compound & symmetry & functional & result \\
\hline
Ga$_{3}$Pt$_{12}$Co & No. 123 & r²SCAN & magnetization 0.18 T; spin polarization ratio at the Fermi level 10 % \\
V$_{2}$NbSe$_{6}$ & No. 12 & r²SCAN+rVV10 & magnetization 0.17 T; spin polarization ratio at the Fermi level 76 % \\
MoPaFeO$_{6}$ & No. 163 & r²SCAN+U & magnetization 0.32 T \\
Zn$_{4}$Mn$_{12}$CN$_{3}$ & No. 123 & r²SCAN & magnetization 0.70 T; spin polarization ratio at the Fermi level -46 % \\
CaCu2GaF8 & C2/m & r²SCAN & magnetization 0.076 T; spin polarization ratio at the Fermi level -100 % \\
CsAmI3 & Cmcm & r²SCAN+rVV10 & magnetization 0.36 T \\
PuTl$_{2}$RbI$_{6}$ & No. 146 & r²SCAN+rVV10 & magnetization 0.12 T \\
Rb4YNp3S8 & R-3m & r²SCAN+rVV10 & magnetization 0.31 T \\
PuLaRb$_{2}$Te$_{4}$ & No. 10 & r²SCAN+rVV10 & magnetization 0.18 T \\
YbCo5P3 & Pnma & r²SCAN & magnetization 0.29 T; spin polarization ratio at the Fermi level -45 % \\
FeNi2Au & I4/mmm & r²SCAN & magnetization 1.02 T; spin polarization ratio at the Fermi level -45 % \\
U$_{3}$PbO$_{8}$ & No. 2 & r²SCAN+U & magnetization 0.28 T \\
ZnFr$_{3}$F$_{6}$ & No. 225 & r²SCAN & magnetization 0.054 T; spin polarization ratio at the Fermi level -100 % \\
Fe$_{5}$CaSi$_{3}$ & No. 63 & r²SCAN & magnetization 1.01 T; spin polarization ratio at the Fermi level -14 % \\
CrAg$_{3}$S$_{4}$ & No. 121 & r²SCAN & magnetization 0.067 T; spin polarization ratio at the Fermi level 95 % \\
CeB$_{4}$ & No. 127 & r²SCAN & magnetization 0.056 T; spin polarization ratio at the Fermi level 30 % \\